(0001) Pt3Na4O8 surface [R-3m, rhombohedral]
functional: DFT-r2SCAN
surface energy γ: 0.70 J m⁻²

CdAsP [I212121], (010) surface
functional: DFT-r2SCAN
surface energy γ: 0.60 J m⁻²

(001) Al5Ni2Zr surface [I4/mmm, tetragonal], spin-paired calculation
functional: DFT-r2SCAN
surface energy γ: 2.00 J m⁻²

(001) In2Sr3O5F2 surface [I4/mmm, tetragonal]
functional: DFT-r2SCAN
surface energy γ: 0.58 J m⁻²

silver zinc tin sulfide (Ag2ZnSnS4) [I-42m, tetragonal], (110) surface
functional: r²SCAN+rVV10
surface energy γ: 0.62 J m⁻²

(107) B10F12 surface [I41/a, tetragonal]
functional: r²SCAN+rVV10
surface energy γ: 0.16 J m⁻²

(111) AlNi6Mn surface [Fm-3m, cubic]
functional: DFT-r2SCAN
surface energy γ: 2.12 J m⁻²

(10-14) Ga2MgLi6 surface [R-3m, rhombohedral]
functional: DFT-r2SCAN
surface energy γ: 0.66 J m⁻²

Cs2O2 [Immm], (001) surface
functional: DFT-r2SCAN
surface energy γ: 0.18 J m⁻²

Ca2Al3Si [R-3m], (20-25) surface
functional: DFT-r2SCAN
surface energy γ: 0.98 J m⁻²

(11-23) Al4Ga2O9 surface [P-3c1, trigonal]
functional: DFT-r2SCAN
surface energy γ: 1.93 J m⁻²

(310) B2 ZnTi surface
functional: DFT-r2SCAN
surface energy γ: 2.20 J m⁻²

Sr4LaO(BO3)3 [Cm], (001) surface
functional: DFT-r2SCAN
surface energy γ: 0.91 J m⁻²

boron carbide (B4C) [Cm, monoclinic], (20-1) surface
functional: DFT-r2SCAN
remark: may be polar
surface energy γ: 2.90 J m⁻²

CaY2BeO5 [Pna21], (001) surface
functional: DFT-r2SCAN
remark: may be polar
surface energy γ: 1.64 J m⁻²

(110) Pt12Si5 surface [I4/m, tetragonal]
functional: DFT-r2SCAN
surface energy γ: 1.28 J m⁻²

LiH2AsO4 [Pna21], (110) surface
functional: DFT-r2SCAN
remark: perhaps lowered by a distortion
surface energy γ: 0.37 J m⁻²

(101) MnBa2O4 surface [Pnma, orthorhombic]
functional: DFT-r2SCAN
surface energy γ: 0.67 J m⁻²

(10-13) ZnCa2Ge3 surface [P63/mmc, hexagonal]
functional: DFT-r2SCAN
surface energy γ: 0.89 J m⁻²

(11-1) TiNiKS3 surface [P21/m, monoclinic]
functional: DFT-r2SCAN
surface energy γ: 0.44 J m⁻²

(331) Fe7Mn surface [Fm-3m, cubic]
functional: DFT-r2SCAN
surface energy γ: 2.30 J m⁻²

(01-12) YBiB2O6 surface [R-3, rhombohedral]
functional: DFT-r2SCAN
remark: perhaps lowered by a distortion
surface energy γ: 0.73 J m⁻²

(010) Al9Fe3Y surface [C2/m, monoclinic]
functional: DFT-r2SCAN
surface energy γ: 1.61 J m⁻²

(11-22) Ni2ThH6 surface [P6/mmm, hexagonal], spin-paired calculation
functional: DFT-r2SCAN
surface energy γ: 0.97 J m⁻²

(11-1) Pb6Co4Mn surface [Cm, monoclinic]
functional: DFT-r2SCAN
surface energy γ: 0.36 J m⁻²

(100) Zn2HgSeS2 surface [Cmc21, orthorhombic]
functional: r²SCAN+rVV10
surface energy γ: 0.43 J m⁻²

(110) MgSiAsP surface [I212121, orthorhombic]
functional: DFT-r2SCAN
surface energy γ: 0.81 J m⁻²

(001) In3Au5Rb2 surface [C2/m, monoclinic]
functional: DFT-r2SCAN
surface energy γ: 0.43 J m⁻²

(001) Ti2Pb4Sb2O13 surface [Imm2, orthorhombic]
functional: r²SCAN+rVV10
surface energy γ: 1.07 J m⁻²

(021) Cu5BaAs3 surface [Cmcm, orthorhombic]
functional: DFT-r2SCAN
surface energy γ: 0.78 J m⁻²

(110) CuNaS2 surface [P21/c, monoclinic]
functional: r²SCAN+rVV10
surface energy γ: 0.40 J m⁻²

(10-12) Cu2Ta surface [P6/mmm, hexagonal]
functional: DFT-r2SCAN
surface energy γ: 2.41 J m⁻²